Computed values

Formula  Symmetry  Method  Result
tetragonal ScIr4ZnGa2  #123  DFT-r2SCAN  average Sc Bader charge 1.61 e; average Ir Bader charge -0.94 e; average Zn Bader charge 0.62 e; average Ga Bader charge 0.77 e
hexagonal CrSeS  #187  r2SCAN+rVV10  Cr–S nearest-neighbor distance 2.34 Å; Cr–Se nearest-neighbor distance 2.44 Å
monoclinic RbCrUO6  #14  r2SCAN+U  shear modulus G 20.9 GPa; Young's modulus of elasticity 53.4 GPa; negative ratio of transverse to axial strain 0.28; crystal density 5.33 g/cm³; incompressibility K 32.1 GPa; universal anisotropy index A^U 2.4
hexagonal ordered Sr0.5Ca0.5Pt  #187  DFT-r2SCAN  5d orbital population per Pt atom (occupied states) 9.4; centre of gravity of the occupied Pt 5d states with respect to the Fermi energy -2.80 eV